Computed values

formula	symmetry	functional	energy of formation [eV/atom]
Ba2OI2	Ibam	r2SCAN meta-GGA	-2.49
Ti₂SiN₄	P2₁/c	r²SCAN+rVV10	-1.56